DFT results

LAK ΔSCF on r²SCAN geometries gives an O atom (neighbours Ga at 1.89 Å (which has 4 O), In at 2.05 Å (5 O), In at 2.09 Å (6 O); 3.39 Å from the defect) at interstitial H (charge -1; as H on metal; nearest metals Ga at 1.6 Å, Zn at 2.4 Å, Zn at 2.4 Å, Zn at 2.8 Å and In at 3.0 Å) in amorphous InGaZnO4 with a low mass density of 5.24 g cm⁻³ (remark: not checked against measurements; a learned potential made the glass; usually not the lowest form at this charge; without the cell's charged background, about 0.2 eV higher per unit of positive charge) an O 1s binding energy relative to the average for oxygen in the defect-free film of -0.51 eV.